| compound | symmetry | system | functional | remark | result |
|---|---|---|---|---|---|
| GeSSe | P3m1 | P substituting for S (site 1 of 2), 12.5% P | r2SCAN meta-GGA | - | electronic density of states near the Fermi level (within about 0.4 eV) 0.231 states/eV per atom |
| tetragonal rutile VO$_{2}$ | - | - | DFT (PBE) | - | electronic density of states near the Fermi level (within about 0.4 eV) 0.730 states/eV per atom |
| PtSSe | P$\bar{3}$m1, #164 | neutral hydrogen interstitial, 24 atoms per supercell | PBE+D3(BJ) | - | electronic density of states near the Fermi level (within about 0.4 eV) 0.236 states/eV per atom |
| Pt$_{2}$Si$_{3}$C$_{3}$Sn$_{2}$ | P3m1, #156 | - | r²SCAN+SOC | - | electronic density of states near the Fermi level (within about 0.4 eV) 0.234 states/eV per atom |
| PtNi3Si4 | R3 | - | DFT (PBE) | - | electronic density of states near the Fermi level (within about 0.4 eV) 0.411 states/eV per atom |
| CoNi$_{3}$Ge$_{2}$Si$_{2}$ | Pm, #6 | - | DFT (PBEsol) | - | electronic density of states near the Fermi level (within about 0.4 eV) 0.315 states/eV per atom |
| LaRu$_{3}$Si$_{2}$ | P6/mmm, #191 | zirconium incorporated on the lanthanum sublattice, 1 in every 9 substituted | DFT (PBEsol) | doubtful: the cells may differ in a second way, such as a distortion that only some of them made, so their differences needn't come from the stated change | electronic density of states near the Fermi level (within about 0.4 eV) 0.767 states/eV per atom |
| WSiC$_{2}$ | R3m, #160 | - | r2SCAN meta-GGA | - | electronic density of states near the Fermi level (within about 0.4 eV) 0.373 states/eV per atom |
| Sn2SiGe3 | P3m1 | - | DFT (PBEsol) | - | electronic density of states near the Fermi level (within about 0.4 eV) 0.072 states/eV per atom |
| L21 TiRu$_{2}$Al | - | neutral aluminum-on-ruthenium antisite defect, 32 atoms per supercell | rev-vdW-DF2 | doubtful | electronic density of states near the Fermi level (within about 0.4 eV) 0.557 states/eV per atom |
| FeAu$_{7}$ | I4/mmm, #139 | copper incorporated on the iron sublattice, 1 in every 4 substituted | WC | - | electronic density of states near the Fermi level (within about 0.4 eV) 0.574 states/eV per atom; spin polarisation in the vicinity of the Fermi level -19.80 %; total magnetic moment per cell 3.156 Bohr magnetons; maximum atom-resolved spin moment 3.229 Bohr magnetons |
| Ta | Im-3m | neutral H interstitial, 32-atom cell | DFT (PBEsol) | - | electronic density of states near the Fermi level (within about 0.4 eV) 1.210 states/eV per atom |
| AuAg$_{5}$ | P$\bar{3}$m1, #164 | - | DFT (PBEsol) | doubtful | electronic density of states near the Fermi level (within about 0.4 eV) 0.258 states/eV per atom |
| Cd$_{2}$SnSe$_{3}$ | P$\bar{3}$m1, #164 | antimony incorporated on the tin sublattice, 1 in every 4 substituted | DFT (PBEsol) | - | electronic density of states near the Fermi level (within about 0.4 eV) 0.138 states/eV per atom |
| Sn3Si2Ge | I-4m2 | - | optB86b-vdW | - | electronic density of states near the Fermi level (within about 0.4 eV) 0.115 states/eV per atom |
| pyrite-type AuSb$_{2}$ | - | lead incorporated on the antimony sublattice, 1 in every 16 substituted | DFT (PBEsol) | - | electronic density of states near the Fermi level (within about 0.4 eV) 0.412 states/eV per atom |
| LiHg$_{3}$ | P6$_{3}$/mmc, #194 | ε$_{biaxial}$ = +1.2%, strain plane (0001) | DFT (PBEsol) | - | electronic density of states near the Fermi level (within about 0.4 eV) 0.283 states/eV per atom |
| AlNbTe$_{4}$ | - | two-dimensional structure | DFT-LDA | - | electronic density of states near the Fermi level (within about 0.4 eV) 0.429 states/eV per atom |
| rock-salt ZrN | Fm$\bar{3}$m, #225 | neutral native nitrogen interstitial, 32 atoms per supercell | r2SCAN meta-GGA | - | electronic density of states near the Fermi level (within about 0.4 eV) 0.316 states/eV per atom |
| dyscrasite (Ag$_{3}$Sb) | Pmm2, #25 | zinc incorporated on the silver sublattice (site 3 of 3), 1 in every 24 substituted | DFT-LDA | - | electronic density of states near the Fermi level (within about 0.4 eV) 0.266 states/eV per atom |
| ThRu$_{2}$ | I4$_{1}$/amd, #141 | ε$_{biaxial}$ = +1%, strain plane (001) | DFT (PBEsol) | - | electronic density of states near the Fermi level (within about 0.4 eV) 1.108 states/eV per atom |
| fcc Cu | - | neutral hydrogen interstitial, 27 atoms per supercell | DFT (PBEsol) | - | electronic density of states near the Fermi level (within about 0.4 eV) 0.286 states/eV per atom |
| AuP2I | Pmma | - | DFT (PBEsol) | - | electronic density of states near the Fermi level (within about 0.4 eV) 0.507 states/eV per atom |
| Hf4TaS6Te4 | P-3m1 | - | r²SCAN+rVV10 | - | electronic density of states near the Fermi level (within about 0.4 eV) 0.302 states/eV per atom |